Formula	Case	Functional	Remark	Core-level Cu 2p3/2 binding energy (from the Fermi level, calibrated to one measured line) [eV]	Core-level Cu 2p3/2 binding-energy shift (relative to the substrate's own line) [eV]
bare Cu(111)	surface Cu atom (bonded to 9 Cu, and to S of the adsorbate; level with the adsorbate-free surface's top heavy atom; one of 2 alike) beside reacted SOCl2 (split into OS (on Cu) and 2 × Cl (on Cu)), coverage 1.14 per nm²	RPBE ΔSCF on r2SCAN+rVV10 geometries	other products may be lower	932.86	0.05